amorphous InGaZnO4 of low density (5.53 g/cm³), O atom (bonded to 2 In and 1 Zn; 2.96 Å from the defect) at an O vacancy holding one H (charge -1; as H on metal; the missing O was bonded to 4 In; nearest metals In at 1.9 Å, In at 2.0 Å, In at 2.5 Å, In at 2.7 Å and Ga at 3.6 Å); r2SCAN meta-GGA (remark: not checked against measurements; a learned potential made the glass; metals trap two of the electrons, and in HSE06 such forms are almost never as stable as charge +1; includes a lasting rearrangement of the glass; without the cell's charged background, about 0.2 eV higher per unit of positive charge; with the core hole its sign may differ); O 1s XPS binding energy shift (initial-state approximation) referenced to the mean of all O sites in the defect-free film: -0.53 eV; defect-induced initial-state shift in the O 1s binding energy of the same atom: -0.12 eV